Simulation summary

| Formula | Space group | Case | Method | Remark | Mean electron effective mass [electron masses] |
|---|---|---|---|---|---|
| HfTiS4 | No. 15 | - | r2SCAN+D3(BJ) | doubtful | 0.67 |
| BiTeCl | No. 186 | sheet, 3 layers | PBE+D3(BJ) | - | 0.20 |
| MgZnCdO3 | No. 8 | - | PBEsol | - | 0.19 |
| Zn3CdTeSe3 | No. 160 | - | optB88-vdW | - | 0.07 |